Q: What does HSE06 on r²SCAN geometries give for an O atom (bonded to 2 In and 2 Ga; 3.71 Å from the defect) at an O vacancy holding one H (charge +1; as H on metal; the missing O was bonded to 1 In and 3 Ga; nearest metals Ga at 1.9 Å, Ga at 1.9 Å, Ga at 2.2 Å, In at 2.3 Å and Ga at 3.4 Å) in amorphous indium gallium oxide with an atomic In:Ga ratio of 1:2 (remark: such values missed their lab check; a learned potential made the glass)?
A: The NQCC C_Q for ¹⁷O is -2.72 MHz.

Task: estimate the HSE06 on r²SCAN geometries result for an O atom (bonded to 4 Zn at 1.90 to 2.10 Å) in amorphous In-Zn oxide (In:Zn = 1:2) (defect-free, quenched sample 5) (remark: such values missed their lab check; a learned potential made the glass).
Answer: NQCC C_Q for ¹⁷O 1.86 MHz

Task: estimate the r2SCAN result for an O atom (bonded to 4 Zn; 3.25 Å from the defect) at interstitial H (charge -1; as a hydroxyl; nearest metals Zn at 2.3 Å, Zn at 2.4 Å, Zn at 2.5 Å, Ga at 2.5 Å and Zn at 2.7 Å) in amorphous gallium zinc oxide with an atomic Ga:Zn ratio of 1:5 (remark: such values missed their lab check; a learned potential made the glass; metals trap two of the electrons, and in HSE06 such forms are almost never as stable as charge +1; includes a lasting rearrangement of the glass).
Answer: NQCC C_Q for ¹⁷O 1.13 MHz and electric-field-gradient (EFG) asymmetry η 0.69

Task: estimate the r2SCAN result for an O atom (bonded to 1 In and 2 Ga; 2.63 Å from the defect) at interstitial H (charge -1; as H on metal; nearest metals Ga at 1.6 Å, In at 2.3 Å, Ga at 3.0 Å, In at 3.1 Å and Ga at 3.2 Å) in amorphous In-Ga oxide (In:Ga = 1:5) (remark: such values missed their lab check; a learned potential made the glass; usually not the lowest form at this charge).
Answer: NQCC C_Q for ¹⁷O 4.38 MHz and electric-field-gradient (EFG) asymmetry η 0.64

Task: estimate the r2SCAN result for an O atom (bonded to 4 In; 3.83 Å from the defect) at interstitial H (charge +1; as a hydroxyl; nearest metals Zn at 2.5 Å, Zn at 2.5 Å, In at 2.7 Å, In at 3.0 Å and In at 3.0 Å) in amorphous indium zinc oxide with an atomic In:Zn ratio of 1:1 (remark: such values missed their lab check; a learned potential made the glass).
Answer: NQCC C_Q for ¹⁷O 2.47 MHz and electric-field-gradient (EFG) asymmetry η 0.61

Q: What does r2SCAN give for an O atom (bonded to 1 Ga and 3 Zn at 1.87 to 2.18 Å) in amorphous multicomponent oxide with In, Ga and Zn cations in a mole ratio of 2:1:2 (undefected host, quenched structure no. 7) (remark: such values missed their lab check; a learned potential made the glass)?
A: The NQCC C_Q for ¹⁷O is 3.41 MHz and the electric-field-gradient (EFG) asymmetry η is 0.66.

Q: What does r2SCAN give for an O atom (bonded to 1 Ga and 2 Zn at 1.82 to 1.93 Å) in amorphous gallium zinc oxide with an atomic Ga:Zn ratio of 1:2 (undefected host, quenched structure no. 7) (remark: such values missed their lab check; a learned potential made the glass)?
A: The NQCC C_Q for ¹⁷O is 5.05 MHz and the electric-field-gradient (EFG) asymmetry η is 0.37.

Q: What does HSE06 on r²SCAN geometries give for an O atom (bonded to 3 In and 1 Zn; 3.30 Å from the defect) at an O vacancy (charge 0; the missing O was bonded to 3 In; nearest metals In at 2.3 Å, In at 2.3 Å, In at 2.4 Å, In at 2.8 Å and In at 3.2 Å) in amorphous In-Zn oxide (In:Zn = 5:1) (remark: such values missed their lab check; a learned potential made the glass)?
A: The NQCC C_Q for ¹⁷O is -3.05 MHz.

Task: estimate the LAK on r²SCAN geometries result for an O atom (bonded to 2 In and 1 Ga; 2.71 Å from the defect) at an O vacancy (charge 0; the missing O was bonded to 2 In and 1 Ga; nearest metals In at 1.5 Å, In at 1.8 Å, Ga at 2.2 Å, In at 3.6 Å and Ga at 3.7 Å) in amorphous multicomponent oxide with In, Ga and Zn cations in a mole ratio of 3:2:1 (remark: such values missed their lab check; a learned potential made the glass; the structure isn't a minimum in HSE06).
Answer: NQCC C_Q for ¹⁷O 4.84 MHz

Task: estimate the LAK on r²SCAN geometries result for an O atom (bonded to 3 Ga; 2.68 Å from the defect) at two interstitial H from a split H2 (charge 0; as one H on metal and a hydroxyl; the metals nearest to either H are Zn at 1.7 Å, Zn at 1.7 Å, Zn at 2.3 Å, Ga at 2.4 Å and Ga at 2.6 Å) in InGaZnO4 (amorphous, low density, 5.53 g/cm³) (remark: such values missed their lab check; a learned potential made the glass).
Answer: NQCC C_Q for ¹⁷O 4.05 MHz

Task: estimate the HSE06 on r²SCAN geometries result for an O atom (bonded to 3 In and 1 Ga; 3.85 Å from the defect) at an O vacancy holding two H (charge +2; as one H on metal and a hydroxyl; the missing O was bonded to 1 In and 2 Ga; nearest metals Ga at 1.8 Å, Ga at 2.0 Å, In at 2.6 Å, In at 3.3 Å and In at 3.3 Å) in amorphous indium gallium oxide with an atomic In:Ga ratio of 2:1 (remark: such values missed their lab check; a learned potential made the glass; includes a lasting rearrangement of the glass; the sign means little, as η is near 1).
Answer: NQCC C_Q for ¹⁷O 2.67 MHz

Q: What does HSE06 on r²SCAN geometries give for an O atom (bonded to 3 In and 1 Zn; 3.65 Å from the defect) (the lower in coupling of 2 such) at interstitial H (charge -1; as a hydroxyl; nearest metals Zn at 2.5 Å, In at 2.5 Å, Zn at 2.5 Å, In at 2.9 Å and Zn at 3.1 Å) in amorphous indium zinc oxide with an atomic In:Zn ratio of 2:1 (remark: such values missed their lab check; a learned potential made the glass; it may ionize in a larger cell; metals trap two of the electrons, and in HSE06 such forms are almost never as stable as charge +1)?
A: The NQCC C_Q for ¹⁷O is -2.54 MHz.

Task: estimate the HSE06 on r²SCAN geometries result for an O atom (bonded to 3 Ga at 1.86 to 2.09 Å) in amorphous Ga2O3 (defect-free, quenched sample 5) (remark: such values missed their lab check; a learned potential made the glass; the sign means little, as η is near 1).
Answer: NQCC C_Q for ¹⁷O -4.54 MHz

Task: estimate the r2SCAN result for an O atom (bonded to 2 In and 1 Ga; 3.12 Å from the defect) at an O vacancy (charge +2; the missing O was bonded to 2 In and 1 Ga; nearest metals Ga at 1.8 Å, In at 2.0 Å, In at 2.5 Å, In at 3.4 Å and Zn at 3.5 Å) in amorphous multicomponent oxide with In, Ga and Zn cations in a mole ratio of 3:1:1 (remark: such values missed their lab check; a learned potential made the glass; includes a lasting rearrangement of the glass).
Answer: NQCC C_Q for ¹⁷O 6.13 MHz and electric-field-gradient (EFG) asymmetry η 0.21

Task: estimate the LAK on r²SCAN geometries result for an O atom (bonded to 2 Ga and 1 Zn; 3.15 Å from the defect) at interstitial H (charge +1; as a hydroxyl; nearest metals Ga at 2.3 Å, Zn at 2.4 Å, Zn at 2.8 Å, Ga at 3.0 Å and Ga at 3.3 Å) in amorphous gallium zinc oxide with an atomic Ga:Zn ratio of 5:1 (remark: such values missed their lab check; a learned potential made the glass).
Answer: NQCC C_Q for ¹⁷O 5.06 MHz

Q: What does LAK on r²SCAN geometries give for an O atom (bonded to 2 In, 1 Ga and 1 Zn; 3.04 Å from the defect) at an O vacancy with one H 3.6 Å away (charge -1; as H on metal; the missing O was bonded to 2 In, 1 Ga and 1 Zn; the metals nearest to the vacant site are Zn at 1.8 Å, In at 1.8 Å, Zn at 2.5 Å, In at 2.7 Å and In at 3.5 Å) in amorphous multicomponent oxide with In, Ga and Zn cations in a mole ratio of 4:1:1 (remark: such values missed their lab check; a learned potential made the glass; it may ionize in a larger cell; metals trap two of the electrons, and in HSE06 such forms are almost never as stable as charge +1)?
A: The NQCC C_Q for ¹⁷O is 2.10 MHz.

Q: What does HSE06 on r²SCAN geometries give for an O atom (bonded to 2 In and 1 Ga at 1.78 to 2.18 Å) in amorphous multicomponent oxide with In, Ga and Zn cations in a mole ratio of 2:3:1 (undefected host, quenched structure no. 5) (remark: such values missed their lab check; a learned potential made the glass)?
A: The NQCC C_Q for ¹⁷O is 5.50 MHz.

Q: What does LAK on r²SCAN geometries give for an O atom (bonded to 2 Ga and 1 Zn; 2.64 Å from the defect) at an O vacancy holding one H (charge -1; as H on metal; the missing O was bonded to 1 Ga and 3 Zn; nearest metals Zn at 1.7 Å, Ga at 1.8 Å, Zn at 2.1 Å, Zn at 2.1 Å and Ga at 3.4 Å) in amorphous multicomponent oxide with In, Ga and Zn cations in a mole ratio of 1:3:6 (remark: such values missed their lab check; a learned potential made the glass; it may ionize in a larger cell; metals trap two of the electrons, and in HSE06 such forms are almost never as stable as charge +1)?
A: The NQCC C_Q for ¹⁷O is 4.29 MHz.

Q: What does HSE06 on r²SCAN geometries give for an O atom (bonded to 2 Ga and 1 Zn; to 2 Ga and 2 Zn without the defect; 3.75 Å from the defect) at an O vacancy holding one H (charge -1; as H on metal; the missing O was bonded to 2 Ga and 1 Zn; nearest metals Ga at 1.7 Å, Zn at 2.0 Å, Ga at 2.5 Å, Zn at 3.0 Å and Ga at 3.1 Å) in amorphous gallium zinc oxide with an atomic Ga:Zn ratio of 2:1 (remark: such values missed their lab check; a learned potential made the glass; metals trap two of the electrons)?
A: The NQCC C_Q for ¹⁷O is 3.68 MHz.

Task: estimate the r2SCAN result for an O atom (bonded to 2 In and 2 Zn; 2.67 Å from the defect) at interstitial H (charge +1; as a hydroxyl; nearest metals Zn at 2.4 Å, Zn at 2.4 Å, In at 2.5 Å, In at 2.6 Å and In at 2.7 Å) in amorphous multicomponent oxide with In, Ga and Zn cations in a mole ratio of 2:1:3 (remark: such values missed their lab check; a learned potential made the glass).
Answer: NQCC C_Q for ¹⁷O 2.26 MHz and electric-field-gradient (EFG) asymmetry η 0.19

Q: What does HSE06 on r²SCAN geometries give for an O atom (bonded to 3 In and 1 Zn; 3.67 Å from the defect) at interstitial H (charge +1; as a hydroxyl; nearest metals In at 2.4 Å, In at 2.4 Å, Ga at 2.4 Å, Zn at 2.6 Å and Zn at 3.2 Å) in amorphous multicomponent oxide with In, Ga and Zn cations in a mole ratio of 3:1:2 (remark: such values missed their lab check; a learned potential made the glass)?
A: The NQCC C_Q for ¹⁷O is -2.21 MHz.

Task: estimate the LAK on r²SCAN geometries result for an O atom (bonded to 2 In and 1 Zn; 3.39 Å from the defect) at an O vacancy (charge 0; the missing O was bonded to 2 In, 1 Ga and 1 Zn; nearest metals In at 1.4 Å, Ga at 1.7 Å, In at 2.5 Å, Zn at 2.6 Å and In at 3.5 Å) in amorphous multicomponent oxide with In, Ga and Zn cations in a mole ratio of 10:1:1 (remark: such values missed their lab check; a learned potential made the glass).
Answer: NQCC C_Q for ¹⁷O -5.20 MHz

Q: What does HSE06 on r²SCAN geometries give for an O atom (bonded to 2 In and 1 Ga; 2.79 Å from the defect) at interstitial H (charge -1; as H on metal; nearest metals Ga at 1.6 Å, In at 2.4 Å, In at 3.1 Å, In at 3.3 Å and Ga at 3.6 Å) in amorphous indium gallium oxide with an atomic In:Ga ratio of 3:1 (remark: such values missed their lab check; a learned potential made the glass; usually not the lowest form at this charge; includes a lasting rearrangement of the glass)?
A: The NQCC C_Q for ¹⁷O is 5.91 MHz.

Task: estimate the HSE06 on r²SCAN geometries result for an O atom (bonded to 1 Ga and 2 Zn at 1.84 to 2.07 Å) in amorphous Ga-Zn oxide (Ga:Zn = 1:1) (defect-free, quenched sample 7) (remark: such values missed their lab check; a learned potential made the glass).
Answer: NQCC C_Q for ¹⁷O 4.29 MHz

Q: What does HSE06 on r²SCAN geometries give for an O atom (bonded to 1 In, 1 Ga and 1 Zn; to 1 In, 1 Ga and 2 Zn without the defect; 3.40 Å from the defect) at interstitial H (charge -1; as a hydroxyl; nearest metals Ga at 2.5 Å, Zn at 2.5 Å, Zn at 2.6 Å, Ga at 2.7 Å and In at 2.9 Å) in amorphous In-Ga-Zn oxide (In:Ga:Zn = 1:3:2) (remark: such values missed their lab check; a learned potential made the glass; metals trap two of the electrons, and in HSE06 such forms are almost never as stable as charge +1; includes a lasting rearrangement of the glass)?
A: The NQCC C_Q for ¹⁷O is -4.34 MHz.

Task: estimate the r2SCAN result for an O atom (bonded to 4 Zn at 1.93 to 2.04 Å) in amorphous indium zinc oxide with an atomic In:Zn ratio of 1:5 (undefected host, quenched structure no. 3) (remark: such values missed their lab check; a learned potential made the glass).
Answer: NQCC C_Q for ¹⁷O 1.75 MHz and electric-field-gradient (EFG) asymmetry η 0.16

Task: estimate the r2SCAN result for an O atom (bonded to 1 In, 1 Ga and 2 Zn at 1.90 to 2.28 Å) in amorphous In-Ga-Zn oxide (In:Ga:Zn = 5:1:6) (defect-free, quenched sample 5) (remark: such values missed their lab check; a learned potential made the glass; the sign means little, as η is near 1).
Answer: NQCC C_Q for ¹⁷O 1.88 MHz and electric-field-gradient (EFG) asymmetry η 0.93

Task: estimate the r2SCAN result for an O atom (bonded to 1 In and 2 Ga; 2.53 Å from the defect) at interstitial H (charge +1; as a hydroxyl; nearest metals In at 2.7 Å, In at 2.7 Å, In at 2.8 Å, Ga at 3.0 Å and Ga at 3.4 Å) in amorphous In-Ga oxide (In:Ga = 1:1) (remark: such values missed their lab check; a learned potential made the glass).
Answer: NQCC C_Q for ¹⁷O 5.87 MHz and electric-field-gradient (EFG) asymmetry η 0.57